Calculated properties

Rb3Tl3MgBr8 (R-3m)
functional: r²SCAN+rVV10
hole mass (in the ab plane): 2.5 m_e
hole mass (along c): 0.82 m_e

Cs2AuBrF8 (Immm)
functional: HSE06
calculated least direct gap: 4.25 eV
calculated band gap with spin-orbit coupling: 4.33 eV
calculated least direct gap with spin-orbit coupling: 4.33 eV

PrCo2As2 (I4/mmm)
functional: r2SCAN
colour CIELAB (L*): 72
colour CIELAB (a*): 2
colour CIELAB (b*): 3
colour CIELAB (C*): 4

Mo3MnB4 (Pm)
functional: r2SCAN
resistivity times mean free path along worst axis: 24.4 ×10⁻¹⁶ Ω m²